Simulation summary

Crystal	Space group	Case	Theory	Remark	Result
CrMn on a-SiO$_{2}$	-	-	r²SCAN	a learned potential made the glass	work of adhesion W$_{ad}$ for rigid separation 1.495 J/m²
SrHfSi3O9	P-6c2	Gd replacing Sr (Gd_Sr), optimal growth conditions for forming the defect	r2SCAN with HSE06 band edges	-	midgap formation energy 0.29 eV
Sr$_{2}$Pd$_{3}$P$_{3}$	Immm	holes	r2SCAN+SOC	The undoped crystal's own electrons and holes change the coefficient by 10 μV/K or more up to 10²¹ per cm³ at 300 K, up to 10²¹ at 600 K and up to 10²¹ at 900 K, and the second set's often at heavier doping and lower temperature too. Those values, of which some even have their sign reversed, hang on the overlap, and on giving electrons and holes the same relaxation time. r2SCAN can close a real gap	Seebeck coefficient at 900 K and a carrier concentration of 1e+21 cm⁻³ -3 μV/K
Tb$_{5}$Au$_{2}$Bi	I4/mcm	197Au Mössbauer effect	r²SCAN	-	ΔE$_{Q}$(Au) -1.83 mm/s; main component V$_{zz}$ of the EFG tensor at Au -16.0 ×10²¹ V/m²; η of the EFG at Au 0.70
Ti$_{6}$IrGa$_{3}$	P2$_{1}$/m	193Ir Mössbauer effect	r²SCAN	-	ΔE$_{Q}$(Ir) 1.21 mm/s; main component V$_{zz}$ of the EFG tensor at Ir 7.37 ×10²¹ V/m²; η of the EFG at Ir 0.64
Mg$_{4}$RhAu	C2/m	-	r²SCAN	-	η of the EFG at Rh 0.08; main component V$_{zz}$ of the EFG tensor at Au 8.68 ×10²¹ V/m²; η of the EFG at Au 0.63; Au quadrupolar coupling constant C$_{Q}$ (absolute value) 115 MHz; highest pure quadrupole resonance frequency of gold 61.1 MHz
GaAs0.25Sb0.75/In0.4375Ga0.5625P0.3125Sb0.6875 on InAs(110)	-	-	HSE06+SOC	-	electron barrier from GaAs$_{0.25}$Sb$_{0.75}$ into In$_{0.4375}$Ga$_{0.5625}$P$_{0.3125}$Sb$_{0.6875}$ 0.095 eV; calculated band gap E$_{g}$ of In$_{0.4375}$Ga$_{0.5625}$P$_{0.3125}$Sb$_{0.6875}$ 0.494 eV
amorphous Bi53Ga21Ta18Pb8 oxide	-	-	r²SCAN	a learned potential made the glass	ε(0) 25.240